Simulation summary

crystal	space group	system	theory	remark	result
wurtzite AlN	P63mc	Si on Al's site next to Zr on Al's site, charge 0, spin 1, about C1 symmetry	DFT-HSE06	-	summed spin population Σρ(Al) 0.43 electrons; summed spin population Σρ(N) 0.48 electrons; summed spin population Σρ(Si) 0.03 electrons; summed spin population Σρ(Zr) 1.06 electrons
Cl/Si(100)-(2×1) with Cl-Si-Si-Cl dimers	-	etch step (*Si)2(*SiCl)CCl → the surface without it + CCl2(g) (CCl2 leaving, with its neighbour's Cl; C in place of the reacting Si atom), A_cell = 1.18 nm²	r2SCAN+rVV10	for the first to leave a perfect terrace; its k-points omit Γ, so the gap may be too wide; other bonds change too	vacuum-referenced energy of the slab's highest occupied state after reaction and desorption of any volatile product -6.03 eV; lowest unoccupied orbital energy ε_LUMO of the slab relative to E_vac (post-step, any volatile product removed) -5.28 eV
P on the Ru site at the coincidence interface between RuAl(110) and O-terminated α-quartz SiO2(0001)	-	A = 1.26 nm² per solute, coincidence lattice of 10:6 surface meshes, azimuthal rotation 0°, SiO2 strained by 1.1% and -1%	RPBE	the same calculation in r2SCAN missed its lab check; an idealized interface, with no sites tried inside the SiO2; the partner has distorted; the host has moments that may be an artifact; the interface was relaxed in a higher electronic state; the conductor would break within itself first; the fracture surfaces are metastable; the bare oxygen-rich face may have a lower form	ΔW_sep per solute atom (Rice-Wang), solute on the RuAl fracture surface, negative for embrittlement 0.14 eV
ligand exchange reaction [Sn(C2H8NO)(OH)(H2O)2]²⁺ + C2H7NO → [Sn(C2H8NO)2(OH)2]²⁺ + H2O in water	-	ligand, in any protonation state: ethanolamine	ωB97M-V/SMD//B3LYP-D4 with 12 explicit outer waters	this method missed its lab check; the method's mean absolute error on like measurements is 2.5 log units	log10 of the association constant at 25 °C 0.6; ΔG°_rxn(25 °C) -3.2 kJ/mol
cubic RuAl intermetallic	Pm-3m	vacancy-assisted Au migration, begun from Au on an Al site and an Al vacancy, lowest pair configuration with Au relocated to an Ru site	DFT-r2SCAN	a structure wasn't relaxed in its final electronic state	QTAIM (Bader) net atomic charge of Au at the saddle point -1.43 e; Au magnetic moment at the saddle point 0 Bohr magnetons; saddle-point relaxation volume 7.2 Å3; minimum Au-Al distance at the transition state 2.63 Å; minimum Au-Ru distance at the transition state 2.67 Å
GaN (gallium nitride)	-	defect pair of Si at the Ga position and Ca at the Ga position, charge 0, C1 symmetry, local vibrational mode: the 4th highest of 9, mostly of atoms other than the defect's Si	DFT-r2SCAN	may lie within the host's longitudinal optical band	modal KE fraction (N neighbour, 1.80 Å from defect Si) 0.27; modal KE fraction (nearby N, higher value of 2) 0.14; fraction of the mode's kinetic energy on a nearby N atom (smaller contribution of 2 such atoms) 0.13; fraction of the mode's kinetic energy localized on the defect's Si atom 0.09
InP (indium phosphide)	-	Ga at the In position, charge-neutral	PBEsol (partly with r2SCAN force constants) + T-matrix	not checked against measurements	lowest-lying phonon scattering resonance frequency, phase-shift derived, sharp or broad 2.8 THz
Ge(111), with one H on each top Ge atom	-	band of the Ge-H stretch of GeH bonded to three Ge (5 modes per cell) at the reacting site before the step Ge-H* + Hf(NMe2)4 → Ge-Hf(NMe2)3* + HNMe2, 1.2 nm² cell	r2SCAN+rVV10	-	intensity-weighted average harmonic wavenumber 2046 cm-1; anharmonic frequency (Morse estimate) 1964 cm-1; harmonic wavenumber after deuteration (H → D) 1456 cm-1
MgO (magnesium oxide)	-	Zn at the Mg position, charge +1, spin 1/2, about D2h symmetry, nucleus: Zn with 6 O at 2.02 to 2.13 Å, part of the defect, 2.02 Å from the atom with the most spin	PBEsol on HSE06 geometries	not a gapped ground state in this method; the isotropic part lacks core polarization	⁶⁷Zn isotropic hyperfine interaction A_iso -27.3 MHz; ⁶⁷Zn anisotropic hyperfine constant b (A∥ = a + 2b) 13.2 MHz
polar orthorhombic HfO2 (Pca2₁) with N on 3.12% of anion sites, charge-compensated by vacancies on 1.56% of O sites	-	biaxially strained (-2%) (001) film, Hf32O61N2 cell, single-domain reversal with the polar and non-polar spacer layers swapping roles	r2SCAN+rVV10	-	mean anion displacement relative to the cations 0.577 Å; Z* of an anion averaged over its travel -2.05 e
a-InZnO (In:Zn = 2:1)	-	In atom (bonded to 6 O at 2.11 to 2.43 Å), melt-quench model no. 4, without defects	r2SCAN with semicore states	such values missed their lab check, which had only other elements; a learned potential made the glass	QCC C_Q for In-115 219 MHz
beta-Si3N4	-	defect pair of Mg at the Si position and C at the Si position, global-minimum configuration found for each charge state	DFT-HSE06	the supercell may bias an open shell's anisotropy; not checked against measurements	lowest of the three principal elastic dipole components, charge -1, Fermi level pinned to the VBM (positive = lattice dilation) -1.0 eV; intermediate principal value of the elastic dipole tensor (positive = expansive) for charge state -1, Fermi level at the VBM 2.0 eV; most positive principal value of the elastic dipole tensor for charge state -1, Fermi level pinned at the VBM (positive for an expansive defect) 21.5 eV
orthorhombic Ni2Si (nickel silicide)	Pnma	Ag at the Ni position, most stable of the symmetry-inequivalent sites	optB86b-vdW on r2SCAN geometries	not checked against measurements	solution energy of Ag relative to bulk Ag and bulk Ni 1.89 eV
bromellite (BeO)	-	defect pair of a vacancy on the Be sublattice and a vacancy on the Be sublattice, global-minimum configuration found for each charge state	DFT-HSE06	not checked against measurements	relaxation volume in charge state -2 with the Fermi level at the valence band maximum 7.2 Å3; Ω_rel for q = -2 with E_F at the conduction-band minimum -8.9 Å3; dE_f/dε_∥ ((001) biaxial strain, tension positive, charge state -2, E_F = E_VBM) -243 meV/%; strain derivative of the defect formation energy for uniaxial stress along [100] (tensile strain positive), charge state -2, E_F at the VBM, minimum over defect orientations -99 meV/%; maximum strain derivative of the defect formation energy over orientations, uniaxial tension along [100], charge state -2, Fermi level at the VBM -84 meV/%
As vacancy near the pseudomorphic Al0.25Ga0.75As/GaAs(001) interface	-	interface 1, 6.4 Å into GaAs, 4×Ga coordination	DFT-HSE06	one site in one model; a metastable level; this method missed its lab check	+3/+2 CTL relative to the GaAs VBM 0.09 eV; thermodynamic transition level (+3/+2), energy below the conduction band edge of GaAs 1.16 eV; +3/+2 CTL relative to the Al0.25Ga0.75As VBM 0.23 eV; thermodynamic transition level (+3/+2), energy below the conduction band edge of Al0.25Ga0.75As 1.34 eV; +1/0 CTL relative to the GaAs VBM 0.75 eV; thermodynamic transition level (+1/0), energy below the conduction band edge of GaAs 0.50 eV
bulk GaSb (F-43m) in which 3.12% of the antimony sites are occupied by carbon (impurity density 5.5×10²⁰ cm⁻³)	-	ordered doping with neutral centers, lattice parameters constrained to undoped r2SCAN+rVV10 values, excluding spin-orbit coupling	LAK on r2SCAN geometries	not checked against measurements	energy difference between the valence band edge and the Fermi level (E_v − E_F) 0.228 eV